* KUSiO5(OH) (space group P2_1): r²SCAN n-type DOS effective mass 26 m_0, electron effective density of states (Nc) at room temperature 3.3e+21 cm^-3, energy separation to the next conduction band 0.00 eV, m_h* 2.5 m_0, hole DOS effective mass 5.3 m_0, effective density of states in the valence band at room temperature 3.1e+20 cm^-3
* Zr5Co2Rh (space group I4/mcm): r²SCAN computed band-gap energy 0.00 eV
* HfMnP (space group Pnma): r²SCAN average Hf Bader charge 1.52 e, average Mn Bader charge 0.19 e, average P Bader charge -1.71 e
* NiIrSn2 (space group P-3m1): r²SCAN DOS at E_F 0.43 per eV per atom
* K2Y2PuS6 (space group C2/m): r2SCAN+rVV10 effective density of states in the valence band at room temperature 3.5e+19 cm^-3, energy separation to the next valence band of the same spin 0.38 eV, energy separation between the spin-up and spin-down valence-band maxima 0.63 eV
* CaLa2Si2 (space group P4/mbm): r²SCAN ω_p 2.08 eV, Fermi velocity v_F (rms) 3.67 ×10⁵ m/s, figure of merit ρ_0λ 43.1 ×10⁻¹⁶ Ω m², smallest principal plasma frequency 2.07 eV, Drude plasma energy (maximum over directions) 2.08 eV, ρλ product along the best axis 41.1 ×10⁻¹⁶ Ω m²
* ordered NiSe0.75S0.25 (space group Pmn2_1): r²SCAN ω_p 2.00 eV, Fermi velocity v_F (rms) 1.91 ×10⁵ m/s, figure of merit ρ_0λ 25.8 ×10⁻¹⁶ Ω m², smallest principal plasma frequency 1.49 eV, Drude plasma energy (maximum over directions) 2.61 eV, ρλ product along the best axis 16.8 ×10⁻¹⁶ Ω m²
* quaternary Heusler TaFeCoAl: r²SCAN density of states at the Fermi level with spin-orbit coupling 0.26 per eV per atom, atomisation energy per atom including spin-orbit effects 5.47 eV per atom
* FrCaP (space group P4/nmm): r2SCAN+rVV10 V_zz(Fr) -5.86 ×10²¹ V/m², francium electric field gradient (EFG) asymmetry parameter 0.00, V_zz(Ca) 2.63 ×10²¹ V/m², calcium electric field gradient (EFG) asymmetry parameter 0.00, Ca quadrupolar coupling magnitude 2.60 MHz, highest-frequency Ca NQR line 0.557 MHz
* Sc2CoSn2 (space group C2/m): r²SCAN Sc 3d PDOS at E_F (states/eV/Sc atom) 0.52, Co 3d PDOS at E_F (states/eV/Co atom) 0.59, Sn 5s PDOS at E_F (states/eV/Sn atom) 0.012, Sn 5p PDOS at E_F (states/eV/Sn atom) 0.18
* MnTiO3 (space group R-3c): r2SCAN+U computed band-gap energy 2.32 eV
* BaCd2Ge2 (space group I4/mmm): r²SCAN real relative permittivity (n² − k²) at 633 nm 3.4, ε″(633 nm) 19